compound  space group  case  method  remark  result  lab value
Rh4NiCu5  P3m1, No. 156  -0.5% biaxial strain parallel to (0001)  DFT-r2SCAN  -  magnetic moment 0.15 μB per atom  -
ScBiO4  Cmmm, No. 65  under 6 GPa  LMBJ  -  calculated smallest direct gap 2.215 eV  -
CaMg2Au2  I4/mmm, No. 139  -  DFT-r2SCAN  -  volume 22.2 Å³ per atom  -
SrMg2Te3  P-3m1, No. 164  -  DFT-PBEsol  -  lowest optical phonon at the zone centre (negative if imaginary) 52.23 cm⁻¹; onset of strong absorption (10 per μm) 2.512 eV; reflectance at 589 nm 31.43 %; refractive index at 589 nm 3.546; extinction coefficient at 589 nm 0.134; refractive index at 193 nm 1.327  -
C13H11Br2N2Sb  Cm  +1.6% biaxial strain in the (001) plane, other dimensions held  DFT-PBEsol  -  energy relative to the unstrained cell 0.317 meV/atom; mean in-plane stress, positive in tension 0.216 GPa  -
Mo4AlGeC2  P-6m2, No. 187  -2.4% biaxial strain parallel to (10-10)  DFT-HSE06  -  calculated band gap 0.00 eV  -
Pb4CdSeTe4  I4/mmm  -  DFT-PBEsol  without LO-TO splitting  highest zone-center phonon 165 cm⁻¹  -
Zn4BiAs2  P1, No. 1  -  PET-OMat-S (machine-learned potential)  -  lowest optical phonon at the zone centre (negative if imaginary) 19.26 cm⁻¹  -
Cr2Pd3Pt3  Fmmm, No. 69  -  MACE-MPA-0 (machine-learned potential)  not the ground state  formation energy -0.19 eV per atom  -
Pt2Ni3Ge4  P3m1, No. 156  -  MACE-MPA-0 (machine-learned potential)  -  elastic constant C44 45.51 GPa; Poisson's ratio (Hill average) 0.356; longitudinal speed of sound in a polycrystal 4.388 km/s; transverse speed of sound in a polycrystal 2.073 km/s; elastic Debye temperature 280.5 K  -
CaF2 (calcium difluoride)  P6_3/mmc, No. 194  under 4 GPa  DFT-HSE06  -  calculated band gap 8.44 eV  CaF2 (Fm-3m) at ambient pressure: band gap = 12.5 eV
Ba2SOCl2  C2, No. 5  in the Ca2SOCl2 lattice  HSE06+D3  -  electron effective mass 0.84 electron masses  -